Ag$_2$TeSe$_2$S (Cc, No. 9); r2SCAN meta-GGA; Kurtz–Perry effective second-harmonic generation coefficient d$_{KP}$ 220 pm/V; maximum second-order NLO coefficient d for co-polarized fundamental and SH waves 504 pm/V; nonlinear optical Miller delta δ$_M$ 0.116 pm/V
SrMnP$_2$O$_8$ (P$\bar{3}$, No. 147), absolute temperature 300 K; r2SCAN+U; lattice component of thermal conductivity (κ$_l$) 2.8 W/(m·K); k$_L$ (no isotope scattering) 2.8 W/(m·K); lattice contribution to the thermal conductivity with 100 nm grains 2.5 W/(m·K); lattice heat diffusivity 1.2 mm²/s; isochoric heat capacity Cv 2.31 MJ/(m³ K); heat-capacity-weighted anharmonic linewidth-to-frequency ratio in percent 3.4